Calculated properties

* OH-terminated amorphous Al2O3 (7.2 OH nm⁻²), reaction O-[C3H9Si]* + MoO2Cl2 → O-MoO2Cl* + [C3H9Si]Cl at a full inhibitor layer of (diethylamino)trimethylsilane (bound by SiMe3(NEt2) + H* → SiC3H9* + C4H11N; 2.7 per nm²), less one molecule per cell,, 10 Pa gas pressure, 1.11 nm² cell: transition-state theory on rev-vdW-DF2//r2SCAN+rVV10 (remark: not checked against measurements; one patch of a glass that a learned potential made; the slab has a lower form; with estimated vibrations) log10 k_fwd (k_fwd in s⁻¹, adsorbed reactant) at 400 °C 2.0
* reaction WO2F2(g) + e⁻ → WO2F⁺(g) + F⁻(g) + e⁻: CCSD(T)//ωB97X-D3(BJ) (remark: not checked against measurements) thermochemical threshold at 0 K 12.39 eV
* SiH4 adsorbed on Si-terminated C54-TiSi2(111) precovered with 4.4 CH3CH(CH3)O per nm², 1.36 nm² cell: optB88-vdW//rev-vdW-DF2 (remark: the search may have missed a lower arrangement of the layer; a rough estimate, and no saddle) E_barrier for adlayer penetration, from the gas phase 0.32 eV
* dissociation of adsorbed SiH3OH into adsorbed SiH2OH and H on Ru(10-15): harmonic transition-state theory on rev-vdW-DF2 (remark: this method missed its lab check on barriers; a bond is so stretched that an adsorbate may be little more than its pieces; it probably has a faster way to split; no saddle, as the path falls straight to the products; a reactant or product has no intact minimum) log10(k_rev/s⁻¹) at 300 °C, per site at unit coverages 10.7
* initially bare monoclinic ZrO2 (-111) surface after exchanging 1.5 O nm⁻² for 2 F apiece, reaction O(surface) + 2 HF(g) → 2 F(surface) + H2O(g), 1.33 nm^2 surface supercell: HSE06//r2SCAN+rVV10 (remark: not checked against measurements) coverage-averaged reaction energy, 0 → this coverage -2.22 eV, interval-averaged reaction energy (coverage from 0.8/nm² to the current coverage) -2.16 eV
* In-Ga-Zn oxide (amorphous, 2:3:1 metal atomic ratio), O atom (bonded to 3 Ga; 2.45 Å from the defect) at interstitial H (charge +1; as a hydroxyl; nearest metals Ga at 2.4 Å, Ga at 2.7 Å, In at 2.7 Å, Zn at 2.8 Å and Ga at 2.9 Å): r²SCAN (remark: such values missed their lab check; a learned potential made the glass) C_Q(¹⁷O) 5.32 MHz, quadrupolar asymmetry parameter ηQ 0.33
* B2H6 adsorbed on bare NiSi(010), in the setting Pnma, whose b is the shortest axis, coverage 0.89 per nm², reacted: split into B2H5 (on Ni and Si) and H (on Si), 1 B-H bond opened: vdW-DF2 (remark: not checked against measurements; the thin slab distorts; the surface is metastable, as it has a lower form; other products may be lower) reactive adsorption energy relative to the gas-phase molecule (negative = exothermic) -0.56 eV
* clean Mo(110), pentanenitrile adsorbed, simulation cell cross-section 1.12 nm²: r2SCAN+rVV10 Δμz of the cell on adsorption, with z along the outward normal and positive meaning positive end outward 0.37 e Å, ΔWF upon adsorption -0.61 eV, adsorption-energy ZPE correction -0.03 eV, entropy of adsorption in the harmonic approximation at 250 °C and 1 bar -202 J/(mol K)
* Al2O3/As-terminated In0.5Ga0.5As(001), model's 9 Al atoms bonded to three O and one As in the amorphous Al2O3 in a stack: PBEsol on HSE06 geometries (remark: atoms' shifts narrowly missed their lab check; one small model of the interface; the alloy is an ordered stand-in; the frozen core made Al's shifts 12% off in test molecules) avg. initial-state Al 2p CLS vs. mean BE in the a-Al2O3 interior -0.07 eV, lowest initial-state contribution to the aluminum 2p chemical shift from the mean peak position inside the amorphous Al2O3 -0.85 eV, max. initial-state Al 2p BE shift (vs. mean BE inside the a-Al2O3) 0.36 eV
* silicon (Si), As at a substitutional site paired with interstitial C (As_Si–C_i), ground-state configuration in each charge state: HSE06 relaxation volume in charge state -1 with the Fermi level at the valence band maximum 6.6 Å3, charge-state -1 relaxation volume, Fermi level pinned to the conduction band edge 9.4 Å3, biaxial strain coefficient of the defect formation energy ((001) plane, tensile positive), lowest value over all orientations, charge state -1, Fermi energy at the valence-band edge -152 meV/%, (dE_f/dε_∥)_max over orientations, (001) biaxial strain, tension positive, q = -1, EF = E_VBM 153 meV/%, strain derivative of the defect formation energy for uniaxial stress along [110] (tensile strain positive), charge state -1, EF at the VBM, minimum over defect orientations -90 meV/%, maximum strain derivative of the defect formation energy over orientations, uniaxial tension along [110], charge state -1, Fermi level at the VBM 109 meV/%
* the gas-phase reaction Mo(NtBu)2(OtBu)2 → Mo(NtBu)2(OtBu) + OtBu: ωB97M(2)//PBE0-D3(BJ) (remark: not checked against measurements) bond dissociation enthalpy (BDE) at 298 K 403.4 kJ/mol
* H interstitial in amorphous In-Ga-Zn-O (In:Ga:Zn = 3:1:2), 168-atom supercell, sample 7: DD-PBE0 (remark: a learned potential made the glass; not checked against measurements) (+1/-1) transition level below the conduction band minimum (most stable site for each charge state, hydride only for charge -1) -0.56 eV, +1/-1 transition level depth below the conduction band edge, from the global-minimum site of each charge state -0.32 eV
* isolated B atom on suspended monolayer h-BN with one N monovacancy, the relaxed defect's two sides differ, and one is called the upper, where it lands from below: HSE06-D3(BJ) on r2SCAN+rVV10 geometries computed electronic bandgap at the Gamma point (periodic sheet, 71 atoms) 2.84 eV
* β-silicon nitride, C-for-Si substitution paired with a Hf-for-Si substitution (C_Si–Hf_Si), charge +1, C1 symmetry, local vibrational mode: the 3rd highest of 3, in a phonon gap: HSE06 at r2SCAN's lattice (remark: its lab check passed, but had no case like this; may lie within the host's longitudinal optical band) harmonic vibrational wavenumber 765 1/cm
* OH-terminated amorphous SiO2 (4.1 OH nm⁻²), reaction O-H* + Ti(NMe2)4 → O-Ti(NMe2)3* + HNMe2 (Ti(NMe2)4 = tetrakis(dimethylamido)titanium) at a full inhibitor layer of bis(dimethylamino)dimethylsilane (bound by SiMe2(NMe2)2 + H* → SiC4H12N* + C2H7N; 2.1 per nm²), 10 Pa gas pressure, 1.45 nm² cell: transition-state theory on ωB97M-V//r2SCAN+rVV10 (remark: not checked against measurements; an unconfirmed saddle; one patch of a glass that a learned potential made; the slab has a lower form; with estimated vibrations) Arrhenius activation energy of the surface reaction starting from the adsorbed state at 250 °C 0.43 eV, log10 k_fwd (k_fwd in s⁻¹, adsorbed reactant) at 250 °C 7.1, log10 of the backward rate constant (s⁻¹) at 250 °C 8.6, log10 of the fraction of impinging molecules that react at 250 °C -5.2
* clean Cu(111), C atom (bonded to 3 H and O; one of 3 alike) of intact adsorbed Si(nPr)(OMe)3, at a coverage of 0.67/nm²: RPBE ΔSCF on r2SCAN+rVV10 geometries (remark: its lab check passed, but had no case like this) C 1s binding energy (referenced to the Fermi level, calibrated to one measured line) 286.53 eV
* tetragonal titanium aluminide (TiAl) (P4/mmm, #123), O atoms randomly occupying interstitial sites, concentration of 11.8 per 100 host sites: r2SCAN on PBEsol geometries N(EF) 0.64 states/(eV atom)
* isolated slab of 4 cation layers cleaved from bulk brookite TiO2 parallel to (001), orientation given in the axes of a 9.2 × 5.4 × 5.1 Å cell, both faces clean: LDA on r2SCAN+rVV10 geometries (remark: not checked against measurements; these methods wrongly put other TiO2 phases below rutile) E − E_bulk(rutile, P42/mnm) 487.8 meV per cation, relative energy of the corresponding bulk phase (bulk rutile, P42/mnm, taken as zero) -31.7 meV per cation
* [Ru(OH)(H2O)5]²⁺ complex in water, octahedral, spin multiplicity 2: ωB97M-V/SMD//B3LYP-D4 with no outer waters ruthenium–hydroxo Wiberg bond order (WBO) 0.81, smallest Wiberg bond order among the Ru–OH2 bonds 0.28, largest Ru–water Wiberg bond order 0.36
* tetragonal LuNi2Si2 (I4/mmm, #139): TASK (remark: not checked against measurements) ρ₀λ product along a (constant mean free path approximation) 11.5 ×10⁻¹⁶ Ω m², ρ₀λ product along c (constant mean free path approximation) 7.46 ×10⁻¹⁶ Ω m², ρλ averaged over directions at constant λ 9.74 ×10⁻¹⁶ Ω m²
* F⁻ formation via the gas-phase ion-pair process SrF + e → F⁻ + Sr⁺ + e: r2SCAN-D4//ωB97X-D3(BJ) (remark: not checked against measurements) thermochemical threshold at 0 K 8.01 eV
* ZrO2:Ce (Pca2₁, Ce on 6.25% of cation sites), Zr30Ce2O64 SQS supercell, one configuration, matched to the polar phase's (001) plane at 0% biaxial strain, own lowest-energy orientation: HSE06 on r2SCAN+rVV10 geometries (remark: not checked against measurements) ΔE_HOMO relative to the polar Pca2_1 film, aligned at the anions 0.00 eV, conduction-band offset relative to the polar Pca21 film (anion-aligned) 0.00 eV
* bilayer van der Waals heterostructure of PtS2 on HfS2 in the antiparallel AbC AcB configuration, site letters run upward, cations lowercase and anions uppercase, layers constrained to equal in-plane lattice constants: HSE06 on r2SCAN+rVV10 geometries (remark: not checked against measurements) vacuum-aligned VBM (upper-side vacuum as zero, at 0.25 of the Γ-to-K path) -6.865 eV, wavefunction weight on layer 1 from the bottom at the valence band edge Ev 25 %, wavefunction weight on layer 2 from the bottom at the valence band edge Ev 75 %, conduction band minimum at M relative to the top vacuum level -5.059 eV, fraction of the CBM probability density in layer 1 from the bottom 99 %, fraction of the CBM probability density in layer 2 from the bottom 1 %
* Ta-doped m-ZrO2 (space group P21/c), 12.5% Ta and 3.12% charge-compensating vacancies on the cation sites, σ = 0, single SQS configuration, Zr27Ta4O64: r²SCAN mean strain-clamped static permittivity, electronic plus ionic 20.9, smallest principal value of εr^S (static) 17.1, intermediate principal component of the static permittivity tensor (clamped) 21.8, highest principal component of the static clamped-strain permittivity 23.8